Computed values

Within rVV10, ordered AuTlI1.5Br2.5 [P1] (under biaxial strain of +3% in the (001) plane) is found to have a calculated energy gap of 0.4 eV.
Ba2CaB2Se5S [P1] was studied in DFT-PBEsol, where its polycrystalline P-wave velocity equals 3.557 km s⁻¹, its transverse wave speed cT in a polycrystalline solid equals 1.783 km s⁻¹ and its θD from the mean sound velocity equals 201.1 K.
Within DFT-PBEsol, Mg3Zn2Te5 [I-4m2] (+2.25% uniaxial strain along [001]) (remark: doubtful: two programs disagree under PBEsol) is found to have a softest optical mode frequency at q = 0 (negative if unstable) of 31.47 1/cm and an optical birefringence (extraordinary minus ordinary) of -0.025.
MgZrIrIn [F-43m] (uniaxial strain ∥ [110]: -3%) was studied in PET-OMat-S (machine-learned potential), where its E_strain equals 6.767 meV per atom and its uniaxial stress (+ tensile, − compressive) equals -3.915 GPa.
In2GaBi3 [I-4m2] was studied in DFT-PBEsol, where its ΔEf equals 0.1 eV/atom.
Within hybrid DFT (HSE06), Sr2MgAs2 [Cmc21] is found to have a calculated energy gap of 1.9 eV.
SrCuGe [P-6m2] was studied in PET-OMat-S (machine-learned potential), where its volume equals 24 Å³/atom.
LiBa2NTe [P4/mmm] was studied in DFT-PBEsol, where its volume equals 27 Å³/atom.
Within SevenNet-l3i5 (machine-learned potential), ordered CsK0.5Rb0.5AuP [Pm] is found to have a softest optical mode frequency at q = 0 (negative if unstable) of 34.28 1/cm.
Within TM, Ti4C3N [Cmmm] is found to have a ΔEf of -1.2 eV/atom.
Within DFT (r2SCAN), Hg3In3As2PSe3 [Cm] is found to have a volume of 28 Å³/atom.
Within DFT-PBEsol, Au2SbSe [Cm] is found to have a DOS within ~0.4 eV of EF of 0.379 states/eV per atom and a maximum phonon frequency at Γ (simulation cell) of 154.6 1/cm.
Within DFT-PBEsol, Cs2KZrOH5 [I4mm] (uniaxial strain ∥ [100]: +1%) (remark: without LO-TO splitting) is found to have a maximum zone-center phonon frequency (no LO-TO splitting) of 1436 1/cm.
Ta3Nb2CN4 [P3m1] was studied in SevenNet-l3i5 (machine-learned potential), where its ΔEf equals -0.9 eV/atom.
Within hybrid DFT (HSE06), ScTaN2O [Pmc21] (remark: doubtful: it includes the strain energy of another functional's geometry) is found to have a ΔEf of -1.9 eV/atom.
Within DFT (r2SCAN), C7Si9 [R3m] is found to have a DOS within ~0.4 eV of EF of 0.208 states/eV per atom.